Calculations on an O atom (bonded to 2 Ga and 1 Zn; 2.82 Å from the defect) (the lower in coupling of 2 such) at an O vacancy holding one H (charge -1; as H on metal; the missing O was bonded to 2 Ga and 1 Zn; nearest metals Ga at 1.6 Å, Zn at 1.6 Å, Ga at 1.9 Å, Zn at 3.6 Å and Ga at 3.8 Å) in amorphous form of InGaZnO4 with HSE06 on r2SCAN geometries (remark: such values missed their lab check; a learned potential made the glass; metals trap two of the electrons, and in HSE06 such forms are almost never as stable as charge +1; includes a lasting rearrangement of the glass; the sign means little, as η is near 1) yield a ¹⁷O quadrupole coupling constant (C_Q) of -3.55 MHz.